First-principles data

| Compound | Space group | System | Method | Remark | Result |
|---|---|---|---|---|---|
| Si0.5Ge0.5(100)-(2×1), with one Cl on each dimer atom | - | one impact of a neutral 50 eV Ar atom, incident along the normal, aimed at a point 0.1 Å from the highest atom, which is Cl, on a line that passes 0.10 Å from Cl 2.0 Å above the top and 0.75 Å from Ge at the top, slab at 0 K | r2SCAN molecular dynamics | not checked against measurements; the slab is thin for this impact; one trajectory, not a mean | reflected Ar kinetic energy 1.42 eV; energy ratio E1/E0 of the scattered Ar projectile 2.8 %; θ_out of reflected Ar w.r.t. the surface normal 43 °; total scattering angle of reflected Ar with respect to the incident beam direction 137 ° |
| ordered Hf₀.₅Zr₀.₅O₂ | No. 2 | As at the O position, ordered alloy, Wyckoff 2i, site environment 1 Hf + 2 Zr + 1 O, d_avg = 2.20 Å | DFT-r2SCAN | - | closest arsenic–oxygen distance, charge state +2 1.98 Å; off-center displacement of As (charge state +2) 1.95 Å |